DFT results

* Fe3 Li4 Na9 O27 Ti5 Zr3 in P3, no. 143: r2SCAN, by a search for non-collinear orders net moment with spins free to turn 0.00 μB per formula unit
* Ir1 O6 Sr1 Ti1 in P312, no. 149: r2SCAN, by a search for non-collinear orders net moment with spins free to turn 0.00 μB per formula unit
* Cu1 F6 Fe1 in R32, no. 155: r2SCAN+U, by a search for non-collinear orders net moment with spins free to turn 0.00 μB per formula unit
* Cu6 O8 Th1 in Fm-3m, no. 225: r2SCAN+U, by a search for non-collinear orders net moment with spins free to turn 0.00 μB per formula unit
* Mn1 O2 Sr1 in P3m1, no. 156: r2SCAN+U, by a search for non-collinear orders net moment with spins free to turn 0.00 μB per formula unit
* Al2 Ca1 O12 Ru2 Sr3 in P4_2/nnm, no. 134: r2SCAN, by a search for non-collinear orders net moment with spins free to turn 0.00 μB per formula unit
* Fe1 O3 Rh1 in R-3, no. 148: r2SCAN+U, by a search for non-collinear orders net moment with spins free to turn 0.00 μB per formula unit
* B2 Fe2 Mn1 in Cmmm, no. 65: r2SCAN, by a search for non-collinear orders net moment with spins free to turn 6.94 μB per formula unit
* Ag3 Cd1 F14 Fe3 in R-3m, no. 166: r2SCAN, by a search for non-collinear orders net moment with spins free to turn 0.00 μB per formula unit
* Li8Mn3Si4O15 in Cm: r2SCAN+U, by a search for non-collinear orders net moment with spins free to turn 0.00 μB per formula unit
* calcium ferrite (CaFe2O4) in R-3m, no. 166: r2SCAN, by a search for non-collinear orders net moment with spins free to turn 0.00 μB per formula unit
* Mn2(CN2)S2 in C2/m: r2SCAN+rVV10, by a search for non-collinear orders net moment with spins free to turn 0.00 μB per formula unit
* K1 Mo2 O14 Ru3 in R-3m, no. 166: r2SCAN+U, by a search for non-collinear orders net moment with spins free to turn 0.00 μB per formula unit
* As2 Mn5 Pt1 in P-4m2, no. 115: r2SCAN+rVV10, by a search for non-collinear orders net moment with spins free to turn 0.00 μB per formula unit
* Al1 Fe1 Mg1 Te4 in P3m1, no. 156: r2SCAN, by a search for non-collinear orders net moment with spins free to turn 0.00 μB per formula unit
* Al2 Ge2 Mn3 Mo1 in P-4m2, no. 115: r2SCAN, by a search for non-collinear orders net moment with spins free to turn 4.65 μB per formula unit